Calculated properties

HSE06 on r2SCAN+rVV10 geometries run on ZnO, layered hexagonal, buckling suppressed by constraint, Mn dopant on 25% of cation sites, zero external stress, random alloy modelled by one Zn36Mn12O48 SQS (remark: not checked against measurements; an electronic state is unsure) finished: valence band offset relative to the wurtzite phase (anion-aligned) = 0.38 eV, lowest unoccupied level relative to that of the wurtzite phase, aligned at the anions = 0.09 eV
HSE06 on r2SCAN+rVV10 geometries run on planar-constrained hexagonal h-GaN with 25% of the cations replaced by Ca and 25% by Sn, zero external stress, random alloy modelled by one Ga24Ca12Sn12N48 SQS (remark: not checked against measurements) finished: valence band offset relative to the wurtzite phase (anion-aligned) = 0.19 eV, lowest unoccupied level relative to that of the wurtzite phase, aligned at the anions = 0.12 eV
HSE06 on r2SCAN+rVV10 geometries run on zinc blende AlN co-doped with 8.33% In and 8.33% Gd on the cation sites, zero external stress, random alloy modelled by one Al40In4Gd4N48 SQS (remark: not checked against measurements; 4f levels left out) finished: valence band offset relative to the wurtzite phase (anion-aligned) = -0.18 eV, lowest unoccupied level relative to that of the wurtzite phase, aligned at the anions = -0.26 eV
HSE06 on r2SCAN+rVV10 geometries run on rock salt Al0.75Sc0.25N with As on 8.33% of the anion sites, zero external stress, random alloy modelled by one Al36Sc12N44As4 SQS (remark: not checked against measurements) finished: valence band offset relative to the wurtzite phase (anion-aligned) = 0.71 eV, lowest unoccupied level relative to that of the wurtzite phase, aligned at the anions = 0.05 eV
HSE06 on r2SCAN+rVV10 geometries run on rocksalt-structured ZnO with substitutional Ga (12.5% of cation sites) and charge-compensating cation vacancies (6.25% of cation sites), zero external stress, random alloy modelled by one Zn39Ga6O48 SQS (remark: not checked against measurements) finished: valence band offset relative to the wurtzite phase (anion-aligned) = -0.10 eV, lowest unoccupied level relative to that of the wurtzite phase, aligned at the anions = 0.26 eV
HSE06 on r2SCAN+rVV10 geometries run on zinc blende GaN with Ca on 25% of the cation sites and Nb on 12.5% of the cation sites, stress-free, one quasi-random Ga30Ca12Nb6N48 cell (remark: not checked against measurements) finished: valence band offset relative to the wurtzite phase (anion-aligned) = -0.02 eV, lowest unoccupied level relative to that of the wurtzite phase, aligned at the anions = -0.25 eV
HSE06 on r2SCAN+rVV10 geometries run on zinc blende ZnO with Na on 4.17% of the cation sites and Ga on 4.17% of the cation sites, stress-free, one quasi-random Zn44Na2Ga2O48 cell (remark: not checked against measurements) finished: valence band offset relative to the wurtzite phase (anion-aligned) = 0.34 eV, lowest unoccupied level relative to that of the wurtzite phase, aligned at the anions = -0.14 eV